First-principles data

Task: estimate the TASK result for nitrogen interstitial near the heterointerface of an amorphous HfO₂ film on amorphous In₃GaZn₂O₈ (0.6 Å into the amorphous In3GaZn2O8 from interface 2, bonded to 2 O at charge +3, bonded to 2 Hf + 1 In + 1 O at charge -1) (remark: one site in one model; shallow levels aren't counted; includes a wider rearrangement of the stack; a more oxidized form may be more stable).
Answer: stable charge with the Fermi level at the VBM of amorphous In3GaZn2O8 3 e and stable charge with the Fermi level at the CBM of amorphous In3GaZn2O8 -1 e

Q: What does TASK give for Zn_Al point defect close to the interface of amorphous Al₂O₃ on amorphous In₃GaZn₂O₈ (z = 0.3 Å into a-Al₂O₃ (z = 0 at interface 1), bonding neighbors: 4 O) (remark: one site in one model; shallow levels aren't counted)?
A: The stable charge with the Fermi level at the VBM of amorphous In3GaZn2O8 is 0.00 e and the stable charge with the Fermi level at the CBM of amorphous In3GaZn2O8 is -1 e.